First-principles data

Formula	Theory	Remark	Allen-Feldman thermal conductivity at 300 K [W/(m K)]	Thermal diffusivity at 300 K [mm²/s]
amorphous AsSb2Te2	r2SCAN+rVV10	a learned potential made the glass; this method failed its lab check; its conductivities tend to be low	0.162	0.131
amorphous C72Si28 at 2.176 g/cm³	r2SCAN+rVV10	a learned potential made the glass; this method failed its lab check; its conductivities tend to be low	1.01	0.598
amorphous Al21.6Si9.3Ti4.1La2.2O62.7	r2SCAN+rVV10	a learned potential made the glass; this method failed its lab check; its conductivities tend to be low	1.10	0.489
amorphous GeAsPSe (atomic ratio Ge:As:P:Se = 16:44:7:33)	r2SCAN+rVV10	a learned potential made the glass; this method failed its lab check; its conductivities tend to be low	0.163	0.114
amorphous GeTeSe (atomic ratio Ge:Te:Se = 11:8:81)	r2SCAN+rVV10	a learned potential made the glass; this method failed its lab check; its conductivities tend to be low	0.131	0.103
amorphous Hf28Ti5.3O66.7	r2SCAN+rVV10	a learned potential made the glass; this method failed its lab check; its conductivities tend to be low	0.874	0.337
amorphous GeS (atomic ratio Ge:S = 18:82)	r2SCAN+rVV10	a learned potential made the glass; this method failed its lab check; its conductivities tend to be low	0.164	0.126
amorphous Si52Al25Zr23 oxide	r2SCAN+rVV10	a learned potential made the glass; this method failed its lab check; its conductivities tend to be low	0.835	0.426
amorphous Zn24.9W8Ga7.2O59.8	r2SCAN+rVV10	a learned potential made the glass; this method failed its lab check; its conductivities tend to be low	0.625	0.254
amorphous GeSbTeSe (atomic ratio Ge:Sb:Te:Se = 49:7:22:22)	r2SCAN+rVV10	a learned potential made the glass; this method failed its lab check; its conductivities tend to be low	0.179	0.128
amorphous B72Si20C8 at 2.234 g/cm³	r2SCAN+rVV10	a learned potential made the glass; this method failed its lab check; its conductivities tend to be low	1.03	0.458
amorphous Si22.4Mg12.5Al3O62	r2SCAN+rVV10	a learned potential made the glass; this method failed its lab check; its conductivities tend to be low	1.02	0.491
amorphous Ta25.4La4.5O70.1	r2SCAN+rVV10	a learned potential made the glass; this method failed its lab check; its conductivities tend to be low	0.643	0.298
amorphous GeTeSe (atomic ratio Ge:Te:Se = 17:63:20)	r2SCAN+rVV10	a learned potential made the glass; this method failed its lab check; its conductivities tend to be low	0.122	0.106
amorphous GaSbSeS (atomic ratio Ga:Sb:Se:S = 29:18:29:24)	r2SCAN+rVV10	a learned potential made the glass; this method failed its lab check; its conductivities tend to be low	0.206	0.140
amorphous Si22.3La6.2Ti3.8Zr2.1O65.6	r2SCAN+rVV10	a learned potential made the glass; this method failed its lab check; its conductivities tend to be low	0.705	0.370
amorphous Si51Y25La18Zr6 oxide	r2SCAN+rVV10	a learned potential made the glass; this method failed its lab check; its conductivities tend to be low	0.687	0.332
amorphous Si26Ge5Se56S13	r2SCAN+rVV10	a learned potential made the glass; this method failed its lab check; its conductivities tend to be low	0.157	0.131
amorphous Hf74Y15Ti11 oxide	r2SCAN+rVV10	a learned potential made the glass; this method failed its lab check; its conductivities tend to be low	0.860	0.337
amorphous Hf19.4Nb6.7Y4La3.3O66.6	r2SCAN+rVV10	a learned potential made the glass; this method failed its lab check; its conductivities tend to be low	0.816	0.336
amorphous In33.2Zn4.9Al2.9O59	r2SCAN+rVV10	a learned potential made the glass; this method failed its lab check; its conductivities tend to be low	0.783	0.312
amorphous AgSbTe2	r2SCAN+rVV10	a learned potential made the glass; this method failed its lab check; its conductivities tend to be low	0.176	0.131
amorphous SbTeSe (atomic ratio Sb:Te:Se = 20:43:37)	r2SCAN+rVV10	a learned potential made the glass; this method failed its lab check; its conductivities tend to be low	0.151	0.123
amorphous InGeTe (atomic ratio In:Ge:Te = 20:24:56)	r2SCAN+rVV10	a learned potential made the glass; this method failed its lab check; its conductivities tend to be low	0.155	0.124